| formula | space group | system | theory | remark | defect formation enthalpy ΔH_f [eV] |
|---|---|---|---|---|---|
| MgHfPtZn | F-43m, #216 | neutral Hf_Pt center, 32-atom cell, from the pure elements | PET-OMat-S (machine-learned potential) | - | 4.04 |
| PbCdSTe | Pmm2 | neutral Cd vacancy, 32-atom cell, from the pure elements | MS1 | doubtful: it includes the strain energy of another functional's geometry | 0.34 |
| CsMg3CdAs3 | Pmm2, #25 | neutral Mg_Cd center, 32-atom cell, from the pure elements | SCAN | doubtful: it includes the strain energy of another functional's geometry | -0.89 |
| MgCdHgTe3 | P-4m2, #115 | neutral v_Cd center, 24-atom cell, from the pure elements | PBEsol | - | 2.53 |
| BaAgGa3 | I4mm | neutral Ga-on-Ag antisite, 25-atom cell, from the pure elements | SCAN+rVV10 | doubtful: it includes the strain energy of another functional's geometry | -0.46 |
| Ti2Ta2GeSi | P4mm, #99 | neutral Kr_i center, 24-atom cell, from the pure elements | r2SCAN | - | 12.45 |
| ZrCuSn | P31m | neutral Cu-on-Zr antisite, 27-atom cell, from the pure elements | PET-MAD-S 1.6 (machine-learned potential) | - | 1.34 |
| Ti2Ir6B | P4/mmm | neutral B vacancy, 36-atom cell, from the pure elements | GAM | doubtful: it includes the strain energy of another functional's geometry | -0.63 |